According to r2SCAN ΔSCF, an O atom (of a hydroxyl; neighbours In at 2.16 Å (which has 6 O), In at 2.17 Å (6 O), In at 2.38 Å (5 O); H at 1.003 Å; 1.0 Å from the defect) at interstitial H (charge +1; as a hydroxyl; nearest metals Zn at 2.4 Å, In at 2.7 Å, In at 2.9 Å, In at 2.9 Å and In at 2.9 Å) in amorphous oxide with a metal composition of In:Ga:Zn = 5:1:3 (remark: a learned potential made the glass; includes a lasting rearrangement of the glass; without the cell's charged background, about 0.2 eV higher per unit of positive charge) has an O 1s XPS binding energy shift vs. the mean over O atoms in the defect-free film of 0.69 eV.

At the r2SCAN ΔSCF on HSE06 geometries level, an O atom (bonded to 2 Si at 1.62 to 1.64 Å with an angle of 132°; 3.4 Å from the defect's centre; 1.6 Å into the Si from the interface) at a Si dangling bond (backed by three Si, a model of the Pb1 centre) (charge 0; spin moment 1 μB; 1.1 Å into the Si from the interface) in a stack of SiO2 on Si(001) (model 3) (remark: atoms' shifts narrowly missed their lab check; one small model of the interface; the mean of any spin-split line; includes this model's interface dipole) shows a ΔBE(O 1s) vs. the interior mean of defect-free amorphous SiO₂ of -1.65 eV.

At the LAK ΔSCF on r2SCAN geometries level, an O atom (neighbours Zn at 2.14 Å (which has 4 O), In at 2.28 Å (6 O), In at 2.30 Å (6 O), In at 2.33 Å (6 O), In at 2.42 Å (6 O)) in a-InGaZnO₄ (cooling rate 3 K/ps) (non-defective cell, melt-quench realization 4) (remark: not checked against measurements; a learned potential made the glass) shows an O 1s XPS binding energy shift vs. the mean over O atoms in the defect-free film of -0.37 eV.

According to r2SCAN ΔSCF on HSE06 geometries, an O atom (bonded to 2 Ga at 1.86 to 1.95 Å and 1 Zn at 2.02 Å; 6.8 Å into the amorphous InGa3Zn2O8 from the interface) in a stack of amorphous HfO2 on amorphous InGa3Zn2O8 (remark: atoms' shifts narrowly missed their lab check; one small model of the interface) has an O 1s CLS vs. mean BE inside a-InGa₃Zn₂O₈ of -0.20 eV.